Crystal  Symmetry  System  Functional  Remark  Result
Ru₆Mo  -  thin (001)-oriented layer, about 12 Å thick ({210} on the underlying cubic axes), with Co for the outermost Ru  N12  -  net moment 0.16 μB/atom
SnCd₂SiO₆  No. 146  -  DD-RSH-CAM  -  computed widest gap near the Fermi level 4.659 eV; computed gap between filled and empty levels 4.659 eV
SrLiP  No. 194  (112̄0)-oriented surface, 8.7 Å film  r2SCAN  -  ionization energy 3.34 eV
In₃TiZr₃Se₈  No. 166  neutral antisite Se on the Zr sublattice, 30-atom cell, from the pure elements  PET-OMAD-S (machine-learned potential)  -  defect formation energy 3.49 eV
YH₂Cl  No. 191  neutral vacant Cl site, 32-atom cell  r2SCAN  doubtful  net spin moment of the cell 0.005 μB; largest spin moment on one atom 0.000 μB
Ni₅MgAs₂  No. 12  -  PBEsol  -  computed band gap 0.00 eV
Pd₃K₂Te₄  No. 69  -  mTASK  -  hole mass (harmonic mean over directions) 0.707 m_e
La8Al2Ge  C2/m  (100) surface, 8.8 Å film  HSEsol  -  computed band gap 0.00 eV
Mo3MnAl2C2  P3m1  (11-20) surface, 4.4 Å film  HISS  -  computed band gap 0.00 eV
ZnTi₃N  No. 194  -  r2SCAN  -  energy of formation -0.91 eV/atom
ReZnBa₂O₆  No. 225  Pb dopant on a Ba site, 1 in 8  r2SCAN-L  -  net spin moment of the cell 4 μB; largest spin moment on one atom 0.745 μB
Sn₃TiS₆Te₂  No. 156  -  HSE06+D3(BJ)  -  density of states within about 0.4 eV of the Fermi level 0.167 states/eV per atom
AuAgS₂  No. 12  neutral vacant Au site, 36-atom cell  PBEsol  doubtful: it relaxed to a cell whose proportions differ from the given one's by over 8%  density of states within about 0.4 eV of the Fermi level 0.287 states/eV per atom
AlGaIn₂Te₄  No. 121  neutral antisite Te on the Ga sublattice, 32-atom cell  PBEsol  -  mean outward shift of the defect site's first shell of neighbours 0.287 Å; largest shift of a host atom 0.325 Å
TiZr₂HfN₄  No. 187  (112̄0)-oriented surface, 4.6 Å film  HISS  -  computed band gap 0.00 eV
In₂Cu₂MgS₅  No. 8  (010)-oriented surface, 7.9 Å film  PBEsol  -  electron affinity 4.34 eV